Simulation summary

HSE06 ΔSCF predicts that a Si atom (bonded to 4 Si at 2.33 to 2.36 Å; 2.6 Å from the defect's centre; 6.5 Å into the Si from the interface) at interstitial H (charge -1; 9.1 Å into the Si from the interface) in a stack of structural model 2 of SiO2 on (001)-oriented Si (remark: atoms' shifts narrowly missed their lab check; one small model of the interface; the frozen core made Si's shifts 12% too large in test molecules) has a defect-induced shift in the Si 2p binding energy of the same atom of -0.59 eV. r²SCAN ΔSCF predicts that Sb on Si's site next to interstitial F in diamond cubic Si [Fd-3m] (charge 0, atom: Si with 1 F at 1.76 Å, 3 Si at 2.36 Å and 1 Sb at 2.71 Å, 1.8 Å from the defect) (remark: such values missed their lab check; one k-point can split like atoms by about 0.3 eV; the frozen core may make Si's shifts 10 to 20% too large) has a Si 2p core-level shift relative to the perfect crystal of 0.57 eV, a Si 2p initial-state CLS vs. defect-free bulk of 0.48 eV and a core-hole screening component of the silicon 2p XPS chemical shift vs. the defect-free crystal of 0.09 eV.